Computed values

A defect pair of Al-site Ca and Al-site Si in w-aluminium nitride (charge state 0) was studied in r2SCAN, where its Bader charge of Al (one atom 4.8 Å from the defect's centre) equals 2.40 e.
Within r2SCAN on r2SCAN+rVV10 geometries, a surface Al atom (bonded to 3 O, and to N of the adsorbate; 0.3 Å above the adsorbate-free surface's top heavy atom) beside intact adsorbed HNEt2 on clean α-Al₂O₃(0001) (surface coverage 0.73 nm⁻²) is found to have a Bader charge of Al (ground state) of 2.46 e and a Bader charge of Al (with the core hole, counting its charge) of 2.94 e.
Within r2SCAN on r2SCAN+rVV10 geometries, an Al atom (bonded to 2 C and Cl, and to O of the surface) of intact adsorbed AlEt2Cl on α-cristobalite SiO₂(101) slab with single (Q3) silanols at a coverage of 4.9 nm⁻² (surface coverage 0.61 nm⁻²) is found to have a Bader charge of Al (ground state) of 2.31 e, a Bader charge of Al (with the core hole, counting its charge) of 2.40 e and an adsorbate's gain of Bader electrons with the core hole (which overstates the charge transfer) of 0.13.
An Al atom (bonded to 5 O at 1.80 to 1.99 Å; 5.0 Å into the amorphous Al2O3 from the electrode's outer plane) in a stack of metal-insulator-metal structure with Mo(110) electrodes and an amorphous Al₂O₃ dielectric was studied in r2SCAN (remark: one small model of the interface; the stack has a lower, rebuilt form), where its Bader charge of Al (ground state) equals 2.58 e and its gain of electrons on the atom with a core hole (in the bands within about 1 eV of the Fermi level) equals 0.05.
Within r2SCAN on r2SCAN+rVV10 geometries, an Al atom (bonded to 3 C, and to N of the surface) of intact adsorbed AlEt3 on Si(100)-(2×1), with one NH2 and one H on each dimer, and every NH2 on the same side of the row (coverage 0.85 per nm²) is found to have a Bader charge of Al (ground state) of 2.29 e, a Bader charge of Al (with the core hole, counting its charge) of 2.33 e and an adsorbate's gain of Bader electrons with the core hole (which overstates the charge transfer) of 0.18.
An Al atom (bonded to 3 C, and to O of the surface) of intact adsorbed AlMe3 on amorphous HfO2 with 6.7 F per nm² (coverage 0.84 per nm²) was studied in r2SCAN on r2SCAN+rVV10 geometries (remark: one small patch, and a learned potential made the glass; the surface is metastable, as it has a lower form), where its Bader charge of Al (ground state) equals 2.31 e, its Bader charge of Al (with the core hole, counting its charge) equals 2.40 e and its adsorbate's gain of Bader electrons with the core hole (which overstates the charge transfer) equals 0.21.
Within r2SCAN, an added Al atom (bonded to 5 O at 1.79 to 2.06 Å; 3.3 Å into the monoclinic HfO2(010) from the electrode's outer plane) at Al on Hf's site (3.3 Å into the monoclinic HfO2(010) from the electrode's outer plane) in a stack of Mo(110)/m-HfO₂(010)/Mo(110) MIM structure with 5.6 added oxygen atoms per nm² (remark: one small model of the interface; atoms move off their sites) is found to have a Bader charge of Al (ground state) of 2.58 e and a gain of electrons on the atom with a core hole (in the bands within about 1 eV of the Fermi level) of 0.05.
An Al atom (in AlCl2; bonded to 2 Cl, and to 2 O of the surface) of the adsorbed product of the step O-H* + AlCl3 → O-AlCl2* + HCl on hydroxylated hexagonal La₂O₃(0001) with a surface OH concentration of 10.0 × 10¹⁴ cm⁻² (surface coverage 0.83 nm⁻²) was studied in r2SCAN on r2SCAN+rVV10 geometries (remark: one of several forms of this termination; the surface is metastable, as it has a lower form; the product may have lower forms; a little less sure, as it converged slowly), where its Bader charge of Al (with the core hole, counting its charge) equals 2.73 e and its adsorbate's gain of Bader electrons with the core hole (which overstates the charge transfer) equals 0.32.
Within r2SCAN on r2SCAN+rVV10 geometries, a surface Al atom (bonded to 9 Al, and to W of the adsorbate; level with the adsorbate-free surface's top heavy atom; one of 2 alike) beside the adsorbed product of the step WCl5 → WCl4* + Cl* on adsorbate-free Al(111) (surface coverage 0.91 nm⁻²) (remark: the product may have lower forms) is found to have a Bader charge of Al (ground state) of 0.60 e and a Bader charge of Al (with the core hole, counting its charge) of -1.25 e.